Calculated properties

[r2SCAN on r2SCAN+rVV10 geometries] clean cubic TaN(100) in a distorted geometry, surface Ta atom (bonded to 5 N, and to O of the adsorbate; 0.6 Å below the adsorbate-free surface's top heavy atom; one of 2 alike) beside intact adsorbed CF3COOH, coverage 0.65 per nm² (remark: the thin slab distorts; the surface is metastable, as it has a lower form): ground-state partial charge on Ta from Bader analysis = 1.95 e, Bader charge on core-ionised Ta, counting the hole's positive charge = 1.45 e
[r2SCAN on r2SCAN+rVV10 geometries] uncovered (110) face of tantalum, surface Ta atom (bonded to 10 Ta, and to 2 C and 2 O of the adsorbate; level with the adsorbate-free surface's top heavy atom; one of 2 alike) beside intact adsorbed Mo(CO)6, coverage 0.81 per nm²: ground-state partial charge on Ta from Bader analysis = 0.72 e, Bader charge on core-ionised Ta, counting the hole's positive charge = 0.01 e